ZnFeY2C (P4/mmm, #123), neutral Y on the Zn site, 30-site supercell
functional: r2SCAN meta-GGA
remark: doubtful
total magnetization of the cell: 1.758 Bohr magnetons

In2Ag2S3Te (C2, #5), As atom occupying a Te lattice site, 12.5% As substitution
functional: r2SCAN meta-GGA
total magnetization of the cell: 1 Bohr magnetons
largest atomic spin magnetic moment: 0.316 Bohr magnetons

ZnSe (Cm, #8), Cu atom occupying a Zn lattice site (site 3 of 6), 1 out of 18
functional: r2SCAN+D3(BJ)
remark: doubtful
total magnetization of the cell: 0.333 Bohr magnetons
largest atomic spin magnetic moment: 0.119 Bohr magnetons

HfV2MgO6 (R3, #146), neutral vacancy on the Mg sublattice, 40-site supercell
functional: r2SCAN+D3(BJ)-ATM
total magnetization of the cell: 14 Bohr magnetons
largest atomic spin magnetic moment: 1.633 Bohr magnetons

gamma-Li3PS4, Cl atom occupying a S lattice site (site 1 of 3), 1 out of 16
functional: mTASK
total magnetization of the cell: 0.999 Bohr magnetons
largest atomic spin magnetic moment: 0.326 Bohr magnetons

ilmenite TiNiO3, Pt atom occupying a Ni lattice site, 1 out of 8
functional: r2SCAN meta-GGA
remark: not the ground state
total magnetization of the cell: 14 Bohr magnetons
largest atomic spin magnetic moment: 1.661 Bohr magnetons

K2SrCr2O8 (R-3m), neutral Sr-on-K antisite, 26-atom cell
functional: r2SCAN meta-GGA
remark: doubtful: the cell's symmetry or starting geometry may have kept it from a lower structure
total magnetization of the cell: 1 Bohr magnetons
largest atomic spin magnetic moment: 0.450 Bohr magnetons

MgO8Cl2 (P2_1/c, #14), F atom occupying an O lattice site (site 4 of 4), 1 out of 32
functional: r2SCAN meta-GGA
total magnetization of the cell: 1 Bohr magnetons
largest atomic spin magnetic moment: 0.236 Bohr magnetons

rhombohedral LaAlO3 (R-3c), Ni substituting for Al, 25% Ni
functional: WC
total magnetization of the cell: 1 Bohr magnetons
largest atomic spin magnetic moment: 0.754 Bohr magnetons

Ruddlesden–Popper Sr3Ti2O7 (I4/mmm), K substituting for Sr (12-fold site), 1 in 6
functional: mTASK
total magnetization of the cell: 1 Bohr magnetons
largest atomic spin magnetic moment: 0.229 Bohr magnetons

orthorhombic CuGeO3, Na atom occupying a Ge lattice site, 1 out of 6
functional: rVV10
remark: not the ground state
total magnetization of the cell: 5 Bohr magnetons
largest atomic spin magnetic moment: 0.643 Bohr magnetons

zincblende ZnTe, Re atom occupying a Zn lattice site, 1 out of 16
functional: DFT-LDA
total magnetization of the cell: 0.999 Bohr magnetons
largest atomic spin magnetic moment: 0.629 Bohr magnetons